Computed values

formula & symmetry & system & method & remark & result \\
\hline
cubic GaAs & - & interstitial Ta (Ta(i)), charge state +2, 3 unpaired electrons & r²SCAN & - & on-site force constant of Ta (in any direction) 8.6 eV/Å² \\
ScAl3 & Pm-3m & Rh randomly substituted for Al, 12.0 defects per 100 lattice sites, i.e. 16% of the Al sublattice, static lattice, directionally averaged & LDA + Kubo-Greenwood on PBEsol geometries & - & residual resistivity 116 μΩ cm; residual resistivity per defect concentration 9.7 μΩ cm per % of sites \\
amorphous GaZnO_x (Ga/Zn = 1/2) & - & O atom (bonded to 3 Zn; 3.96 Å from the defect) at interstitial H (charge -1; as a hydroxyl; nearest metals Ga at 2.4 Å, Zn at 2.5 Å, Zn at 2.5 Å, Zn at 2.7 Å and Zn at 2.7 Å) & r²SCAN & such values missed their lab check; a learned potential made the glass; metals trap two of the electrons, and in HSE06 such forms are almost never as stable as charge +1; includes a lasting rearrangement of the glass & quadrupole coupling C_Q of ¹⁷O 4.64 MHz; field-gradient asymmetry η 0.19 \\
gas-phase reaction cyclo[C(CO)CHCHCHCH] → cyclo[CCHCHCHCH] + CO & - & - & a collision-limit estimate on PBE0-D3(BJ) with Lindemann falloff & not checked against measurements; the products need a change of spin & log10 of an upper bound on the rate constant in s⁻¹ (300 °C, in 100 Pa of N2) -11.1 \\
ZrN & Fm-3m & vacancy-assisted Fe migration, substitutional on the Zr site, paired with V_Zr & PBEsol on r2SCAN geometries & not checked against measurements & solute-vacancy binding energy (positive if they attract) 0.06 eV \\
dehydrated amorphous SiO2 surface exposing strained silicon atoms and bearing 1.4 free OH groups per square nanometer & - & Cl atom (bonded to Hf, and to Si of the surface; Cl-Hf 2.69 Å, Cl-surface Si 2.26 Å) of intact adsorbed HfCp2Cl2, adsorbate coverage of 0.69 per nm² & PBEsol ΔSCF on r2SCAN+rVV10 geometries & its lab check passed, but had no case like this; one small patch, and a learned potential made the glass; the surface is metastable, as it has a lower form & core-level Cl 2p3/2 binding energy (from the vacuum level of the adsorbate-free surface, calibrated to one measured line) 205.61 eV \\
thermal ALD of Al3Ta on Al-terminated Al3Ta(110) using Ta(CH3O)5, AlCl3 and H2 in sequence & - & doses: 10 Pa for 2 s then 100 Pa for 10 s then 100 Pa for 10 s, with 5 s purges & a mean-field microkinetic model on optB88-vdW//rev-vdW-DF2 (worse than guessing on published processes) & this model missed its lab check; the model has no sink for the precursor's carbon, so any that stays limits growth; saturation is unsure, as dense layers rebuild the surface; no growth of Al3Ta; that may be false, as this functional puts deposition too far uphill; not yet steady & net Al growth per cycle (100 °C) 0.00 atoms/nm²; net Ta growth per cycle (100 °C) 0.016 atoms/nm² \\
a-SiO2 on a-InGaZnO4 & - & O atom (bonded to 1 H at 0.96 Å and 2 In at 2.10 to 2.19 Å; bonded to the added H; 4.0 Å into the amorphous InGaZnO4 from the interface) at an O vacancy with added 2 H (charge +4; 6.0 Å into the amorphous InGaZnO4 from the interface) in a stack & r2SCAN ΔSCF on HSE06 geometries & atoms' shifts narrowly missed their lab check; one small model of the interface; includes a wider rearrangement of the stack; an unsure alignment; the passivant doesn't stay bonded at the defect & core-level O 1s binding-energy shift (relative to the same atom without the defect) 2.10 eV \\
(100)-cut slab of B1-MgO (Fm-3m) with 8 cationic layers and vacuum on both sides & - & 2×2 in-plane cell, uptake of 4 HF per face per 35 Å² & one-shot HSE06 on r2SCAN+rVV10 orbitals and geometries & not checked against measurements; sensitive to the arrangement of H; the k-mesh can miss a band edge & ionisation energy (mean of both faces) 6.30 eV; electron affinity (mean of both faces) 1.06 eV; computed band gap (counting any surface states) 5.2 eV \\
MFM capacitor of tetragonal (P4mm) PbZr0.5Ti0.5O3 (001) with its Co-terminated CoAl(001) top and bottom electrodes shorted & - & 17 cation planes thick, ending in PbO, ordered alloy, CsCl-type CoAl strained to fit the film, abrupt single-domain model & HSE06 band edges on the r2SCAN+rVV10 line-up & this method missed its lab check; sensitive to spin & electron barrier (interface that the polarization points away from) 1.48 eV; electron barrier (interface that the polarization points toward) 0.77 eV; hole barrier (interface that the polarization points away from) 2.05 eV; hole barrier (interface that the polarization points toward) 2.77 eV \\
amorphous InGaO_x (In/Ga = 1/2) & - & Ga atom (bonded to 4 O at 1.77 to 1.89 Å), non-defective cell, melt-quench realization 5 & r2SCAN with semicore states & such values missed their lab check; a learned potential made the glass; the sign means little, as η is near 1 & quadrupole coupling C_Q of ⁷¹Ga -22.9 MHz \\
hydroxylated (-111) surface of monoclinic HfO2 with 2.3 terminal and 2.3 bridging OH groups per nm² & - & O atom (bonded to H and C, and to Hf of the surface; donating an H bond to O) of intact adsorbed tBuOH, adsorbate coverage of 0.76 per nm² & HSE06 ΔSCF on r2SCAN+rVV10 geometries & not checked against measurements & core-level O 1s binding-energy shift (relative to O bonded to H and C in gaseous tBuOH) -0.79 eV \\
lone Au adatom on TiN(111) with F filling all the sites that the next N layer would occupy & - & - & rev-vdW-DF2 & the same calculation in r2SCAN+rVV10 missed its lab check on metal adatoms; the adatom is metastable, as it's lower once it enters or rearranges the surface; an idealized termination & adsorption energy from the free atom (negative if bound) -0.258 eV \\
2H-MoSe2 & P6_3/mmc & Pb dopant on a Mo site (Pb(Mo)) & r2SCAN+rVV10 with HSE06 band edges & spin-orbit coupling matters here, and is left out; a charge may not be stable & transition level above valence band (+1/0) 0.10 eV; transition level below conduction band (+1/0) 1.29 eV \\
interstitial H near the interface of Al2O3 on As-terminated GaAs(001) & - & 4.4 Å into the amorphous Al2O3 from interface 1, the upper As-terminated (001) face of GaAs against Al2O3, bonded to 1 O at charge +1, bonded to 1 Al at charge -1 & HSE & one site in one model; its depth differs with its charge; this method missed its lab check; includes rebonding & mass-weighted displacement ΔQ between the charge states (+1/-1) 11.8 amu^½ Å \\
gaseous SiF3(iPr-amd) & - & name: (N,N'-diisopropylacetamidinato)trifluorosilane & binary-encounter-Bethe (BEB) theory on G0W0 levels//ωB97X-D3(BJ) & not checked against measurements & electron energy at the peak of the ionization cross section 84 eV \\
the third transition state in the aqueous cleavage of the Si-Sb bond of SiH2(OH)-SbH2 (a cluster model of antimony-doped silicon) by F⁻ with NH4⁺ & - & 3 further explicit waters, etchant at 1 mol/L, its parts already together, associative path; at this point: H transfer & B3LYP-D4/C-PCM & - & Si-Sb distance (bond to the leaving group) 4.294 Å; magnitude of the imaginary frequency 1252 cm-1 \\
a shorted capacitor of polar (Pca21) Hf0.5Zr0.5O2 (001) between O-ended RuO2(100) electrodes & - & 10 cation planes thick, ordered alloy, rutile RuO2 strained to fit the film, abrupt single-domain model, polarization counted from cubic fluorite & PBEsol on r2SCAN+rVV10 geometries & not checked against measurements; sensitive to spin & out-of-plane electric field in the film (negative if it opposes the polarization) -6.5 MV/cm \\
wurtzite AlN & P6_3mc & complex formed by an Y dopant on an Al site and an Y dopant on an Al site (Y(Al)–Y(Al)), charge -1, spin 1/2, about Cs symmetry, nucleus: Al with 4 N at 1.87 to 1.90 Å, 5.33 Å from the atom with the most spin & HSE & - & quadrupole coupling eQVzz/h of ²⁷Al 2.41 MHz; field-gradient asymmetry η 0.58; net spin on the atom (in its Voronoi cell) 0.009 electrons; net s spin on the atom (in its PAW sphere) 0.003 electrons; net p spin on the atom (in its PAW sphere) 0.003 electrons; net d spin on the atom (in its PAW sphere) 0.001 electrons \\
gaseous Rh(OH) & - & name: hydroxorhodium & binary-encounter-Bethe (BEB) theory on G0W0 levels//ωB97X-D3(BJ) & not checked against measurements & total electron-impact ionization cross section at 70 eV 9.89 Å²; total electron-impact ionization cross section at 100 eV 9.73 Å²; total electron-impact ionization cross section at 200 eV 8.01 Å²; total electron-impact ionization cross section at 500 eV 4.88 Å²; total electron-impact ionization cross section at 1000 eV 3.00 Å² \\
amorphous GaZnO_x (Ga/Zn = 2/1) & - & O atom (bonded to 1 Ga and 2 Zn; 3.69 Å from the defect) at an O vacancy (charge +2; the missing O was bonded to 3 Ga; nearest metals Ga at 2.7 Å, Ga at 2.7 Å, Ga at 3.3 Å, Zn at 3.3 Å and Ga at 3.3 Å) & HSE06 on r2SCAN geometries & such values missed their lab check; a learned potential made the glass & quadrupole coupling C_Q of ¹⁷O 5.16 MHz \\
Al2Cu & I4/mcm & vacancy-assisted Ir migration, starting from Ir_Al + V_Al, lowest-energy pair with Ir moved to the Cu site & RPBE on r2SCAN geometries & the same calculation in r2SCAN missed its lab check; a lower, disordered structure isn't counted & activation energy of diffusion at a fixed vacancy concentration 0.62 eV \\
unsupported (010) nanosheet comprising 6 cationic layers of orthorhombic Pca21-ZrO2 & - & P ∥ c, bare 2×1 slab cell, 2 Al-for-Zr substitution(s) and 1 O vacancy per 54 Å², dopants mid-film & PBEsol on r2SCAN+rVV10 geometries & not checked against measurements; the doped film is only metastable; includes a rearrangement of a face & solution energy (taking up corundum and giving off monoclinic ZrO2) 0.657 eV per Al; magnitude of the change on doping in the vacuum-level step 0.05 eV \\
a single Ir adatom on Ag(100) & - & - & RPBE & the same calculation in r2SCAN+rVV10 missed its lab check on barriers; functionals disagree on its spin & hopping diffusion barrier in the easiest direction 1.107 eV; barrier for exchange with a surface atom 0.292 eV \\
first intermediate along the reaction coordinate for breaking the Si-N bond of Si(NHSiH3)F2-NHSiH3 (a cluster representing silicon nitride) with H2F3⁻ in aqueous medium & - & 3 further explicit waters, etchant at 1 mol/L, associative path; at this point: adduct & ωB97M-V/SMD//B3LYP-D4 & - & Si-N Wiberg bond order (bond to the leaving group) 0.72; intrinsic atomic orbital charge on the central Si 1.90 e; intrinsic atomic orbital charge on the leaving N -1.18 e \\
theta-Al2O3 & - & complex formed by a N dopant on an O site and a Hf dopant on an Al site (N(O)–Hf(Al)), charge -1, spin 1/2, on the Al site with 6 O at a mean 1.93 Å and the O site with 4 Al at a mean 1.93 Å, about Cs symmetry, nucleus: Al with 4 O at 1.75 to 1.80 Å, 2.98 Å from the atom with the most spin, mean of 2 alike & PBEsol on HSE06 geometries & the isotropic part lacks core polarization & isotropic ²⁷Al hyperfine coupling a 50.6 MHz; axial ²⁷Al hyperfine coupling b (A∥ = a + 2b) 7.35 MHz \\
a-InGaZnO4 terminated by OH at an areal density of 6.9 nm⁻² & - & band of the antisymmetric Zn-O stretch of O bonded to Hf and two Zn (one mode per cell) at the reacting site before the step O-HfCl3* + H2O → O-HfCl2(OH)* + HCl (earlier: HfCl4 binds at O-H and loses Cl as HCl), cell area 1.2 nm² & r2SCAN+rVV10 & not checked against measurements; one small patch, and a learned potential made the glass; other bonds also changed, which the equation doesn't show & infrared intensity (per cell, field normal to the surface) 1.5 km/mol \\
β-Si3N4(0001) (NH2: 6.0 nm⁻², NH: 6.0 nm⁻²) & - & band of the antisymmetric N-H stretch of weakly hydrogen-bonded NH2 bonded to Si (one mode per cell) at the reacting site after the step N-HfCl3* + N2H4 → N-HfCl2(NHNH2)* + HCl (earlier: HfCl4 binds at N-H and loses Cl as HCl), cell area 1.5 nm² & r2SCAN+rVV10 & not checked against measurements; the product may have lower forms & infrared intensity (per cell, field normal to the surface) 5.4 km/mol \\
NiSi & Pnma & MnP-type, axes b < a < c, loaded in hydrostatic tension & RPBE & not checked against measurements; not well converged with the k-mesh, so an early peak may not be real; in r2SCAN an instability sets in before the peak & ideal hydrostatic tensile strength (first peak of the true stress) 22.2 GPa; engineering mean linear strain at the peak stress 11 % \\
SnSSe (S-Sn-Se from the bottom) on PtSe2 bilayer sliding from AbC AbC to AbC BcA stacking & - & sites labeled bottom to top, uppercase for anions and lowercase for cations, strained to the same lattice parameter & LDA & not checked against measurements; rough, as the gap is nearly or fully closed; the LDA lacks long-range dispersion & interlayer binding energy (in AbC AbC stacking) 15.90 meV/Å² \\
gallium interstitial in hydrogenated SiCN glass, 21 at.% hydrogen & - & defect charge +3, EF at mid-gap, mean over cells (lowest-energy site in each) & DD-PBE0 on r2SCAN geometries & not checked against measurements; the glass is a bond-switching model; the guest binds to a flaw of the glass in some cells; the glass settled further in some cells & solution energy (against a free Ga atom) 0.49 eV \\
zinc blende Al0.67Sc0.33N with P on 4.17% of the anion sites & - & stress-free, one quasi-random Al32Sc16P2N46 cell & r2SCAN+rVV10 & - & mean Bader charge of Al 2.47 e; mean Bader charge of Sc 1.88 e; mean Bader charge of N -2.27 e; mean Bader charge of P -2.33 e \\